{"formula": "β-molybdenum disilicide", "sg": "P6_222, No. 180", "case": "C substitutional on Si", "xc": "DD-RSH-CAM", "remark": "this charge state isn't settled", "shortest C–Si separation, defect charge 0 [Å]": 1.97, "magnitude of the C displacement from its lattice site for defect charge 0 [Å]": 0.84, "shortest C–Si separation, defect charge -2 [Å]": 1.91, "magnitude of the C displacement from its lattice site for defect charge -2 [Å]": 1.20, "shortest C–Si separation, defect charge -4 [Å]": 1.83, "magnitude of the C displacement from its lattice site for defect charge -4 [Å]": 1.50}